Task: estimate the HSE06+D3(BJ) result for N on the S site (NS) (site 1 of 4) in 6R-TaS2 (1 out of 16) (remark: doubtful: the cells may differ in a second way, such as a distortion that only some of them made, so their differences needn't come from the stated change).
Answer: energy of substitution 0.8 eV

Q: What does DFT (LDA) give for Ag substituting for Te in hexagonal GaTe (P63/mmc) (1 in 16) (remark: doubtful: it includes the strain energy of another functional's geometry)?
A: The energy of substitution is 2.3 eV.

Task: estimate the DFT-r2SCAN result for Mg substituting for Ga (next to 1 As and 3 P) in In4Ga2P3As3 (Pm) (1 in 4).
Answer: energy of substitution 0.0 eV

Q: What does DFT-r2SCAN give for Sn on the Sb site (SnSb) (site 2 of 3) in ordered In0.75Ga0.25As0.625Sb0.375 (Cm, No. 8) (1 out of 6)?
A: The energy of substitution is 0.9 eV.

Q: What does DFT (LDA) give for Pt on the Ru site (PtRu) in IrRuSrSi2 (I-4m2, No. 119) (1 out of 5) (remark: doubtful: it includes the strain energy of another functional's geometry)?
A: The energy of substitution is -0.7 eV.

Task: estimate the DFT-HSE06 result for In on the Zn site (InZn) in Zn2Au2LaBa (P-3m1, No. 164) (1 out of 8).
Answer: energy of substitution -0.2 eV

Task: estimate the vdW-DF3-opt1 result for Ge substituting for P in In2PSb (P3m1) (1 in 9) (remark: doubtful: it includes the strain energy of another functional's geometry).
Answer: energy of substitution 0.5 eV

Task: estimate the SevenNet-0 (machine-learned potential) result for Al substituting for Sn in SnSe (I4/m) (1 in 12).
Answer: energy of substitution -0.8 eV

Q: What does DFT-r2SCAN give for Fe on the Ru site (FeRu) (next to 6 Sc and 2 Sn) in SnRu3Sc2 (P-3m1, No. 164) (1 out of 18)?
A: The energy of substitution is 0.9 eV.

Task: estimate the PET-OMat-S (machine-learned potential) result for Cu on the Mn site (CuMn) (8-fold site) in Al4Mn3 (I4/mmm, No. 139) (1 out of 15).
Answer: energy of substitution 0.6 eV

Task: estimate the SevenNet-l3i5 (machine-learned potential) result for Co on the Ni site (CoNi) (next to 4 Mo and 8 Pt) in Ni3Pt4Mo (C2/m, No. 12) (1 out of 12).
Answer: energy of substitution 0.4 eV

Task: estimate the SevenNet-l3i5 (machine-learned potential) result for Cr on the Ge site (CrGe) in Co2MnGe (Fm-3m, No. 225) (1 out of 8).
Answer: energy of substitution 1.4 eV

Task: estimate the DFT-r2SCAN result for Se on the P site (SeP) (site 2 of 2) in Al2NP (P3m1, No. 156) (1 out of 8).
Answer: energy of substitution 0.4 eV

Q: What does SCAN give for Mo substituting for Ta in wolframite-type ScTaO4 (P2/c) (1 in 4) (remark: doubtful: it includes the strain energy of another functional's geometry)?
A: The energy of substitution is 4.0 eV.

Task: estimate the DFT-r2SCAN result for Ag on the vanadium site (Ag_V) (site 3 of 3) in V5S8 (C2/m, No. 12) (1 out of 10).
Answer: energy of substitution 3.3 eV

Q: What does AM05 give for Bi on the Mn site (BiMn) in tau-AlMn (1 out of 16) (remark: doubtful: it includes the strain energy of another functional's geometry)?
A: The energy of substitution is 3.6 eV.